With r²SCAN+rVV10, we obtain for AcTe$_{2}$F in #38 a spectral width of the transparent region above the lowest plasmon frequency of 0.00 eV, a width of the spectral range with hyperbolic behavior of 2.21 eV, a CIELAB chroma of 42, a lightness L* of 76, a color coordinate a* of 3 and a b* of 42.

Calculations on MoCsAsO$_{6}$ in #62 with r2SCAN yield a magnetization M of 0.00 μB per atom.

Calculations on Zr$_{2}$SiSb$_{3}$ in #129 with r²SCAN+rVV10, from the optical spectrum yield a Drude plasma energy ħω_p of 3.16 eV.

Calculations on chalcopyrite zinc silicon arsenide with r2SCAN yield a m$_{h}$* along the heaviest direction of 0.40 m_0, an energy separation to the next band at the valence band maximum of 0.14 eV, a closest approach in energy of the next band to the lowest conduction band in the vicinity of the CBM of 0.14 eV and a closest approach in energy of the top valence band to the next lower band around the VBM of 0.06 eV.